Calculated properties

| compound | space group | functional | phonon-limited resistivity at 300 K [μΩ cm] |
|---|---|---|---|
| hexagonal V2NAs | P6_3/mmc | DFT (PBEsol) | 35.8 |
| tetragonal intermetallic LaGa2 | I4_1/amd | DFT (PBEsol) | 89.3 |
| rhombohedral intermetallic V4Mo3 | R-3m | r2SCAN meta-GGA | 13.8 |
| ZrWMoN2 | Cc | r2SCAN meta-GGA | 56.5 |